First-principles data

compound; space group; theory; result
Hf2Fe3Si; P6_3/mmc, hexagonal; r²SCAN; formation energy -0.48 eV/atom
Sc2WC2; C2/c, monoclinic; r²SCAN; bulk modulus B 158 GPa